SrCaAg (space group Cmcm) by r2SCAN → E_form -0.19 eV per atom
NaNi3O6 (space group C2/m) by r2SCAN+rVV10 → K0 79 GPa
Mn₃SiC (space group R3̄m, #166) by r2SCAN → E_form -0.09 eV per atom
Rh₃CdB (space group Pm3̄m, #221) by r2SCAN → net spin moment 0.00 μB/atom
FeGa₄N₅ (space group C2, #5) by r2SCAN → E_form -0.52 eV per atom
ZrFe₆Co₄Zn (space group P4̄m2, #115) by PBE → V/N 12.3 Å³/atom
Si4As2O11 (space group P3m1) by r2SCAN+rVV10 → net spin moment 0.00 μB/atom
RbPaSe₃ (space group R3̄m, #166) by PBEsol → E_form -1.30 eV per atom